Computed values

When C<sub>14</sub>H<sub>8</sub>Se<sub>2</sub> (space group Pbca) (under 2 GPa pressure) is calculated with DFT-LDA, the hole mass (harmonic mean over directions) is 1.239 m_e.

When Fe5Ga (space group Cmmm) is calculated with mBEEF, the density of states within about 0.2 eV of the Fermi level is 0.576 states/eV per atom, the spin polarisation near the Fermi level is -36.43 % and the largest spin moment on one atom is 2.717 μB.